Calculated properties

monoclinic ZrO2 (space group P21/c), Cl on O's site next to Nb on Zr's site, charge -1, spin 1/2, on the O site with 3 Zr at a mean 2.09 Å, about C1 symmetry, nucleus: Zr with 6 O at 2.03 to 2.26 Å and 1 Cl at 2.61 Å, 3.62 Å from the atom with the most spin | r²SCAN on HSE06 geometries (remark: not checked against measurements; the sign means little, as η is near 1) | quadrupole coupling eQVzz/h of ⁹¹Zr -36.0 MHz